Calculated properties

With transition-state theory on RPBE//r2SCAN+rVV10, we obtain for the reaction Me* → CH2* + H* (ligand's decomposition on a metal; following CH4 → Me* + H) on clean (111) surface of Rh (0.99 nm² cell) (remark: its electronic state is in doubt; r2SCAN+rVV10's magnetism here may be an artefact; this method's largest rise lies between other states) a log10 of the rate coefficient in s⁻¹ for crossing the barrier from the path's starting point at 100 °C of 8.3, a log10 of the rate coefficient in s⁻¹ for crossing the barrier from the path's starting point at 200 °C of 9.3, a log10 of the rate coefficient in s⁻¹ for crossing the barrier from the path's starting point at 300 °C of 9.9 and a log10 of the rate coefficient in s⁻¹ for crossing the barrier from the path's starting point at 400 °C of 10.4. With r2SCAN ΔSCF on r2SCAN+rVV10 geometries, we obtain for a B atom (in BCl2; bonded to 2 Cl, and to O of the surface) of the adsorbed product of the step BCl3 → BCl2* + Cl* on pristine (0001) facet of α-phase Al$_2$O$_3$ (coverage 0.73 per nm²) (remark: not checked against measurements; the product may have lower forms; less sure, as electrons probably drifted into a level that the hole pulls down) a boron 1s core-electron binding energy shift (ΔCEBE) from B bonded to 3 Cl in gaseous BCl$_3$ of -0.28 eV and a final-state component ΔE$_{final}$ of the B 1s shift from B bonded to 3 Cl in BCl$_3$ gas of -0.96 eV. Calculations on an O atom (bonded to 2 Ga and 2 Zn; 3.99 Å from the defect) at interstitial H (charge -1; as H on metal; nearest metals Zn at 1.6 Å, In at 1.9 Å, Ga at 3.4 Å, Zn at 3.5 Å and Zn at 3.5 Å) in amorphous mixed oxide of indium, gallium and zinc in the atomic proportions 2:1:2 with HSE06 on r2SCAN geometries (remark: such values missed their lab check; a learned potential made the glass; usually not the lowest form at this charge; the sign means little, as η is near 1) yield a ¹⁷O quadrupole coupling C_Q (eQV_zz/h) of -3.20 MHz. Calculations on AlN(10$\bar{1}$0) passivated by one NH$_2$ on each outermost Al and one H on each outermost N, after replacing 2.2 NH$_2$ per nm² by Br (0.93 nm² cell) with RPBE//r2SCAN+rVV10 yield a shift of the vacuum level from the unmodified surface, relative to the potential deep in the slab of 0.92 eV. Calculations on heavily doped β-Ga$_2$O$_3$ (C2/m) in which Y occupies 1.67% of the Ga positions (N_Y = 6.3×10²⁰ cm⁻³) (periodic array of neutral dopants, site beside 6 O, at the undoped r2SCAN lattice, no spin-orbit coupling) with r²SCAN (remark: the same calculation in HSE06 missed its lab check) yield a theoretical Δ(E$_C$ − E$_V$) on doping for the host-like band edges of 0.069 eV. Calculations on the decomposition of surface-bound HCHO to surface-bound HCO and H on Mo(110) with 1.8 coadsorbed CH$_2$CHCHCH$_2$ per nm² (1.12 nm² cell) with RPBE//rev-vdW-DF2 (remark: the layer has a lower arrangement that the search missed) yield a forward activation barrier from the adsorbed reactant of 0.43 eV, a reverse barrier referenced to the products adsorbed separately of 0.87 eV and a TS energy shift, covered minus clean surface, gas-referenced of -0.01 eV. With r2SCAN with HSE06 band edges, we obtain for the palladium interstitial in monoclinic ordered Sc$_{0.125}$Al$_{0.875}$N (Cm) (an ordered alloy, in the growth that favours it most, with chemical potentials relative to the elements of -0.13 eV for Pd) (remark: a lower state may be missing; not converged with the cell's size; the host itself is unstable; the chemical potentials are unsure; not checked against measurements) a formation energy (charge 0, Fermi level at VBM) of 5.21 eV, a formation energy (charge -1, Fermi level at VBM) of 10.43 eV, a formation energy (charge -2, Fermi level at VBM) of 15.71 eV, a formation energy (charge -3, Fermi level at VBM) of 21.32 eV and a midgap formation energy of 5.21 eV. Calculations on the reaction Pt(CH2CHCH2)2(g) → Pt(s) + 7/4 CH2CCH2(g) + 3/4 CH4(g) with rev-vdW-DF2 (remark: this method missed its lab check, putting depositions too far uphill) yield a ΔE$_{elec}$ of reaction of 0.64 eV, a reaction Gibbs energy at 200 °C with all gaseous species at partial pressures of 1 bar of -0.70 eV, a reaction Gibbs energy at 300 °C with all gaseous species at partial pressures of 1 bar of -0.95 eV and a reaction Gibbs energy at 400 °C with all gaseous species at partial pressures of 1 bar of -1.19 eV. With rev-vdW-DF2//r2SCAN+rVV10, we obtain for the reaction O-H* + Si2Cl6 → O-Si(SiCl3)Cl2* + HCl (first ligand exchange; SiCl3 = trichlorosilyl) on dried amorphous SiO2, with strained, exposed Si and 1.4 free OH per nm² (1.45 nm² cell) (remark: not checked against measurements; includes a rearrangement after desorption; one patch of a glass that a learned potential made) a desorption energy of the gas-phase product of -0.27 eV. With r²SCAN, we obtain for Si diffusion along the Σ7 (21-30)[0001] symmetric tilt grain boundary in hcp Ru (remark: this method missed its lab check) an energy of the segregated solute minus that at its most stable site in bulk Ru of -1.37 eV. With LAK on r2SCAN geometries, we obtain for a Ga atom (bonded to 4 O; 3.59 Å from the defect) at an O vacancy holding one H (charge -1; as H on metal; the missing O was bonded to 2 In and 2 Ga; nearest metals In at 1.6 Å, In at 2.1 Å, Ga at 2.2 Å, Ga at 2.3 Å and Zn at 3.4 Å) in amorphous mixed oxide of indium, gallium and zinc in the atomic proportions 2:3:1 (remark: such values missed their lab check; a learned potential made the glass; metals trap two of the electrons, and in HSE06 such forms are almost never as stable as charge +1) a gallium-71 quadrupolar coupling C_Q of 13.6 MHz. Calculations on a nitrogen dopant on an oxygen site complexed with a tin dopant on an indium site in monoclinic indium gallium zinc oxide (InGaZnO$_4$) (P2/m) (with its cations ordered, on the In site with 6 O neighbours at a mean 2.19 Å and the O site with 1 Ga + 3 In neighbours at a mean 2.15 Å, net spin 1 μB at charge +3 and 2 μB at charge +2, in a metastable form at charge +2) with r²SCAN (remark: it has rearranged away from the named sites; one charge is never the lowest (negative U); the pair isn't bound at some charges; this method missed its lab check) yield a (3+/2+) charge transition level above the VBM of 1.67 eV and a (3+/2+) charge transition level below the CBM of 0.12 eV. Calculations on Nb on Si's site in NiSi (Pnma) with r²SCAN (remark: not checked against measurements) yield a dissolution energy of Nb with elemental bulk Nb and Si as reference states of 1.84 eV. Calculations on As on N's site next to Mn on Ga's site in wurtzite GaN (P63mc) (charge 0, spin 2, about C3v symmetry, nucleus: Mn with 3 N at 1.99 to 2.00 Å and 1 As at 2.31 Å, part of the defect and with the most spin) with DD-PBE0 on HSE06 geometries (remark: not checked against measurements) yield a ⁵⁵Mn quadrupole coupling constant C$_Q$ of 124 MHz. With rev-vdW-DF2, we obtain for SiF3CH3 adsorbed on Si/Ti-terminated C54-TiSi2(131) (axes a < b < c) (remark: this method missed its lab check) a chemisorption or physisorption energy (negative if bound) of -0.78 eV and a formation energy relative to CH$_4$(g), SiH$_4$(g), HF(g) and H$_2$(g) of -4.65 eV. Calculations on gaseous MoOCl(OiPr) (name: chloro(isopropoxo)oxomolybdenum) with binary-encounter-Bethe (BEB) theory on G0W0 levels//ωB97X-D3(BJ) (remark: not checked against measurements) yield a maximum of the total ionization cross section σ$_{ion}$(E) for electron collisions of 19.9 Å² and a peak position of the electron-impact ionization cross section of 78 eV. Calculations on the gas-phase dissociative electron attachment e⁻ + Fe(CO)4(NMe3) → Fe(CO)4⁻ + NMe3 with ωB97M-V//ωB97X-D3(BJ) (remark: not checked against measurements; the double hybrid and the other functionals disagree) yield a thermochemical threshold at 0 K of -0.90 eV. Calculations on an adlayer of atomic F on Ir(100) (1.19 nm² cell) with optB88-vdW//rev-vdW-DF2 yield an average formation energy per adsorbed species at 0.8 per square nanometre, relative to F$_2$ in the gas phase of -2.75 eV, an average formation energy per adsorbed species at 2.5 per square nanometre, relative to F$_2$ in the gas phase of -2.79 eV, an average formation energy per adsorbed species at 5.0 per square nanometre, relative to F$_2$ in the gas phase of -2.77 eV, an average formation energy per adsorbed species at 7.6 per square nanometre, relative to F$_2$ in the gas phase of -2.71 eV, an average formation energy per adsorbed species at 10.1 per square nanometre, relative to F$_2$ in the gas phase of -2.62 eV and an average formation energy per adsorbed species at 13.4 per square nanometre, relative to F$_2$ in the gas phase of -2.53 eV. With HSE, we obtain for antisite arsenic on the gallium sublattice complexed with the hydrogen interstitial in zinc-blende gallium(III) arsenide (F$\bar{4}$3m) (charge 0, spin 1/2, about C3v symmetry, nucleus: Ga with 4 As at 2.45 to 2.46 Å, 6.05 Å from the atom with the most spin, mean of 6 alike) (remark: this charge is never the stable one; the isotropic part lacks core polarization) an isotropic hyperfine parameter a(⁶⁹Ga) of 35.3 MHz and a ⁶⁹Ga anisotropic hyperfine parameter b (A∥ = a + 2b) of 1.29 MHz. With HSE06+rVV10 on r2SCAN+rVV10 geometries, we obtain for single Zn atom on free-standing monolayer 1H-MoTe$_2$ with a single Mo vacancy (where it lands, in a periodic sheet of 62 atoms) a top filled electronic level, measured from the vacuum level on the side where the atom sits of -4.89 eV and a lowest unoccupied molecular orbital (LUMO) energy with respect to the vacuum on the atom's side of the sheet of -4.09 eV. With rev-vdW-DF2, we obtain for the band of the N-H stretch of hydrogen-bonded NH2 bonded to Hf and Si (one mode per cell) at the reacting site after the step N-HfCl2(NH2)* + NH3 → N-HfCl(NH2)2* + HCl (earlier: HfCl4 binds at N-H and loses Cl as HCl, then NH3 replaces the grafted group's Cl with NH2, releasing HCl) on β-Si$_3$N$_4$(0001) with 6.0 NH$_2$/nm² and 6.0 NH/nm² (1.5 nm² cell) (remark: such values missed their lab check in r2SCAN+rVV10; the product may have lower forms) a harmonic vibrational wavenumber ν̃ of 3049 cm⁻¹. With HISS, we obtain for the tungsten interstitial in baddeleyite-type hafnium dioxide (net spin 0 μB at charge +4 and 1 μB at charge +3) (remark: the spin is unsure; an unsure charge correction) a configuration coordinate displacement ΔQ for the +4/+3 transition of 2.32 amu^½ Å and a ΔR$_{max}$ between charge states +4 and +3 of 0.13 angstrom. With CCSD(T) with measured sublimation enthalpies, we obtain for the reaction Ni(acac)2(g) + 2 BH3(g) → Ni(s) + 2 BH2OC(CH3)(CHC(CH3)(O))(g) + H2(g) (acac: acetylacetonate) a reaction enthalpy ΔH at T = 298 K of -3.55 eV. With r²SCAN, we obtain for hexagonal carborundum (SiC) (P6$_3$mc) (6H polytype, in tension along [2-1-10], other stresses relaxed) a strain energy at 30% tensile strain of 770.0 meV/atom, a strain energy at 32.5% tensile strain of 854.4 meV/atom, a strain energy at 35% tensile strain of 936.9 meV/atom and a strain energy at 37.5% tensile strain of 1017.2 meV/atom. Calculations on an O atom (bonded to 3 In and 1 Zn at 1.88 to 2.24 Å) in amorphous mixed oxide of indium, gallium and zinc in the atomic proportions 4:1:1 (defect-free, quenched sample 7) with LAK on r2SCAN geometries (remark: such values missed their lab check; a learned potential made the glass) yield a ¹⁷O quadrupole coupling C_Q (eQV_zz/h) of -1.05 MHz. With rev-vdW-DF2//r2SCAN+rVV10, we obtain for the reaction O-H* + O-Hf(NEtMe)3* → (O)2Hf(NEtMe)2* + HNEtMe (later ligand exchange; following O-H* + Hf(NEtMe)4 → O-Hf(NEtMe)3* + HNEtMe; the grafted Hf is bonded to one O and one OH of the surface) on amorphous Ta2O5 with 4.7 OH per nm² (1.27 nm² cell) (remark: not checked against measurements; may be largely strain; one patch of a glass that a learned potential made) an overall reaction energy, products separated of -0.28 eV, a reaction energy with products still adsorbed of -1.11 eV and a desorption energy of the gaseous product of 0.83 eV. With DD-PBE0 on HSE06 geometries, we obtain for Be on B's site next to Si on B's site in h-BN (P63/mmc) (at the measured lattice, charge +1, spin 1/2, about C1 symmetry, nucleus: B with 3 N at 1.43 to 1.45 Å, 1.45 Å from the atom with the most spin) an a$_{iso}$(¹¹B) of -20.3 MHz, a ¹¹B anisotropic hyperfine constant b (A∥ = a + 2b) of 3.26 MHz, a boron-11 quadrupole coupling constant (QCC) of 3.69 MHz and a Voronoi spin population of the atom of -0.018 electrons. With r2SCAN+rVV10, we obtain for vacancy-compensated Y-doped HfO$_2$ (monoclinic, P21/c) with 6.25% Y on cation sites and 1.56% vacancies on O sites (clamped to the polar phase's (001) plane at 0% biaxial strain, in its own lowest orientation, one quasi-random Hf30Y2O63 cell) (remark: not checked against measurements) an energy relative to the polar o-phase (Pca2_1) film of -27.4 meV per formula unit. Calculations on Sc on Ta's site in Ta3N5 (Cmcm) (on the 4c site with 6 N neighbours at a mean 2.08 Å) with DD-RSH-CAM yield a most positive stable charge of 3 e. Calculations on the gas-phase reaction Ru(C2H5)Cp(CO) + Si(NH2)(OSiH3)3 → RuH(NHSi(OSiH3)3)(C2H5)Cp(CO) (second reactant: a molecular model of an amino group on oxide; surface modeled: silicon oxynitride) with r2SCAN-D4//ωB97X-D3(BJ) (remark: not checked against measurements) yield a 298 K activation enthalpy for the singlet channel measured from the separated-reactant asymptote of 45.5 kJ/mol. With ωB97M-V//r2SCAN+rVV10, we obtain for the reaction Ge2H6(g) + H* → GeH3* + GeH4(g) (exchange with a surface group; the molecule's Ge atom gives one of its own H atoms to the leaving group, and takes the surface's) at a surface Sn atom next to Ge on H-covered Ge(001)-2×1 (2.56 nm² cell) (remark: not checked against measurements; the path's product lies well above the lowest) a reaction energy ΔE, separated reactants → separated products of 0.87 eV, a ΔE$_{rxn}$ from the separated reactants to the adsorbed products, prior to desorption of 0.65 eV and a desorption energy of the gaseous product of 0.22 eV. With r2SCAN ΔSCF on r2SCAN+rVV10 geometries, we obtain for a W atom (bonded to 6 F, and to O of the surface) of intact adsorbed WF6 on bare monoclinic ZrO2(-111) (coverage 0.75 per nm²) (remark: not checked against measurements; at best metastable, as a reacted form is lower; less sure for a transition metal in a compound) an initial-state W 4f7/2 chemical shift referenced to W bonded to 6 F atoms in the free WF$_6$ molecule of -0.87 eV.